{"formula": "monoclinic intermetallic Pd4AuSn", "sg": "No. 12", "case": "+0.75% axial strain in the [001] direction", "xc": "HSEsol", "DOS near EF (about ±0.2 eV) [states/eV per atom]": 0.293, "total energy per atom referenced to zero strain [meV atom⁻¹]": 0.249, "uniaxial normal stress (compression negative) [GPa]": 0.658}
{"formula": "HfPdNi2Ge2", "sg": "P4mm", "xc": "DFT-LDA", "mean atomic volume [Å3/atom]": 14.0}